Task: estimate the PET-OMat-S (machine-learned potential) result for ScSbSe (space group I4/mmm).
Answer: K0 69 GPa

Q: What does HSE06+D3(BJ) give for Zr3Te5Se (space group R3)?
A: The K0 is 37 GPa.

Q: What does SevenNet-0 (machine-learned potential) give for Nb8Mn (space group I4/mmm)?
A: The K0 is 177 GPa.

Q: What does HSE06 give for AlNiMoTa (space group F-43m)?
A: The K0 is 200 GPa.

Task: estimate the PET-OMAD-S (machine-learned potential) result for Cd5OSe4 (space group I-4m2).
Answer: K0 58 GPa

Q: What does MACE-MPA-0 (machine-learned potential) give for Al3PdCo2 (space group P4/mmm)?
A: The K0 is 179 GPa.

Task: estimate the PBEsol result for Hf4NiAl (space group I422).
Answer: K0 128 GPa

Q: What does PET-OMAD-S (machine-learned potential) give for Ti2TaBi (space group P4/mmm)?
A: The K0 is 113 GPa.

Q: What does PET-OMAD-S (machine-learned potential) give for Ag5Sc (space group P-62m)?
A: The K0 is 109 GPa.

Task: estimate the SevenNet-l3i5 (machine-learned potential) result for Al3Cu2NiScY2 (space group Amm2).
Answer: K0 86 GPa

Task: estimate the PBEsol result for HfSc2O (space group P6_3/mmc).
Answer: K0 113 GPa

Task: estimate the PET-OMAD-S (machine-learned potential) result for Y4La (space group I4/m).
Answer: K0 34 GPa

Q: What does PET-OMat-S (machine-learned potential) give for CdZnMg2Se4 (space group Cm)?
A: The K0 is 47 GPa.

Task: estimate the PBEsol result for ZnHgCd2Se4 (space group R3m).
Answer: K0 54 GPa

In experiments on BeTe (F-43m), the bulk modulus is 66.8 GPa.
Q: What does PBEsol give for BeTe (space group Cmc21)?
A: The K0 is 60 GPa.

Task: estimate the HSE06 result for Zn5STe4 (space group I-4).
Answer: K0 52 GPa

Q: What does PET-OMAD-S (machine-learned potential) give for HfZrO4 (space group Pmn21)?
A: The K0 is 236 GPa.

Q: What does PET-OMat-S (machine-learned potential) give for Ag2Pt3CoSc2 (space group Fmmm)?
A: The K0 is 146 GPa.

Q: What does PET-MAD-S 1.6 (machine-learned potential) give for CdLi2Cl2Br2 (space group Cmmm)?
A: The K0 is 25 GPa.

Task: estimate the PBEsol result for CuLiSc4 (space group Cmmm).
Answer: K0 61 GPa

Task: estimate the PBEsol result for Pt6TiHf2Sr3 (space group Cmmm).
Answer: K0 104 GPa

Q: What does r²SCAN give for HgInSbSe (space group R3m)?
A: The K0 is 43 GPa.

Q: What does PET-OMAD-S (machine-learned potential) give for Sn3HfS8 (space group P2)?
A: The K0 is 75 GPa.

Q: What does rVV10 give for Pb6SSeTe4 (space group P3m1)?
A: The K0 is 44 GPa.

Task: estimate the PET-OMat-S (machine-learned potential) result for AlCuYCa (space group F-43m).
Answer: K0 53 GPa

Q: What does HSE06 give for Pb2Pt2Pd (space group R-3m)?
A: The K0 is 108 GPa.

Q: What does GFN1-xTB (tight binding) give for B2PN (space group P-4m2)?
A: The K0 is 235 GPa.

Task: estimate the MACE-MPA-0 (machine-learned potential) result for SnIn5 (space group Cmmm) (remark: doubtful: it relaxed to a cell whose proportions differ from the given one's by over 8%).
Answer: K0 31 GPa

Task: estimate the PET-OMAD-S (machine-learned potential) result for PtY2Si (space group Amm2).
Answer: K0 93 GPa

Task: estimate the PET-OMAD-S (machine-learned potential) result for LiTlO2 (space group P3m1).
Answer: K0 89 GPa

Q: What does PET-MAD-S 1.6+D3(BJ) (machine-learned potential) give for LaHI2 (space group R3m)?
A: The K0 is 21 GPa.

Task: estimate the PET-MAD-S 1.6+D3(BJ) (machine-learned potential) result for Ga2Se5 (space group I4/m).
Answer: K0 29 GPa